Computed values

According to r²SCAN, the (110) surface of Pt3Pd2 in I4/mmm (5.8 Å film) has a density of states N(E) averaged over approximately E_F ± 0.2 eV of 1.784 states/eV per atom. According to GGA-PBEsol, the (100) surface plane of WSi₂C₃ in Imm2 (t_film = 6.1 Å) has a density of states N(E) averaged over approximately E_F ± 0.2 eV of 0.452 states/eV per atom. At the HSE level, the (100) surface of BaCa in P4/nmm (7.0 Å film) shows a density of states N(E) averaged over approximately E_F ± 0.2 eV of 1.023 states/eV per atom. At the HSE level, the (0001) surface plane of Ca-Mg-Zn compound Ca₂Mg₄Zn in R3̄m (t_film = 7.4 Å) (remark: doubtful) shows a density of states N(E) averaged over approximately E_F ± 0.2 eV of 0.454 states/eV per atom. At the r²SCAN level, the (101̄0) surface plane of Sc-Rh-Ga compound Sc₂RhGa₃ in P6₃/mmc (t_film = 13.6 Å) shows a density of states N(E) averaged over approximately E_F ± 0.2 eV of 0.500 states/eV per atom. At the WC level, a (100) thin film of Au-Cu-Zn compound Au₄Cu₅Zn (~13 Å thick, indexed on the ordered crystal's axes, outermost Au replaced by Ag) shows a density of states N(E) averaged over approximately E_F ± 0.2 eV of 0.281 states/eV per atom. According to vdW-DF3-opt1, the (112̄0) surface plane of kotulskite (PdTe) (t_film = 12.5 Å) has a density of states N(E) averaged over approximately E_F ± 0.2 eV of 0.472 states/eV per atom. According to HSEsol, the (100) surface of ScCo4Sb2 in P42/mnm (3.6 Å film) has a density of states N(E) averaged over approximately E_F ± 0.2 eV of 0.327 states/eV per atom, a spin polarization near E_F of -34.64 % and a largest on-site spin moment of 2.112 Bohr magnetons. At the r²SCAN+D3(BJ)-ATM level, the (110) surface plane of Ti-V compound TiV₂ in I4/mmm (t_film = 8.6 Å) shows a density of states N(E) averaged over approximately E_F ± 0.2 eV of 1.467 states/eV per atom. At the HISS+SOC level, the La-Ru-Ir compound La₄RuIr in Cmmm shows a density of states N(E) averaged over approximately E_F ± 0.2 eV of 0.524 states/eV per atom. At the r²SCAN level, the Y-Sc-Ni compound YSc₂Ni₃ in P4/mmm shows a density of states N(E) averaged over approximately E_F ± 0.2 eV of 0.651 states/eV per atom. According to mBEEF, the Ta-V-Mo compound Ta₄VMo in P4/mmm has a density of states N(E) averaged over approximately E_F ± 0.2 eV of 1.191 states/eV per atom. At the HSE level, the (100) surface plane of Sr-Ru-Ir-Ga compound SrRuIrGa₂ in I4̄m2 (t_film = 6.4 Å) shows a density of states N(E) averaged over approximately E_F ± 0.2 eV of 0.476 states/eV per atom. At the DFT-LDA level, the (010) surface plane of Ca-Au-Ga compound Ca₂AuGa in Amm2 (t_film = 8.2 Å) shows a density of states N(E) averaged over approximately E_F ± 0.2 eV of 0.868 states/eV per atom. At the GGA-PBEsol level, the Hf-Ir-Rh-Al compound Hf₃Ir₂RhAl₃ in P6̄2m shows a density of states N(E) averaged over approximately E_F ± 0.2 eV of 0.488 states/eV per atom. According to HISS, the (100) surface plane of Mg-Cu-Zn compound Mg₆CuZn in I4/mmm (t_film = 4.4 Å) has a density of states N(E) averaged over approximately E_F ± 0.2 eV of 0.425 states/eV per atom.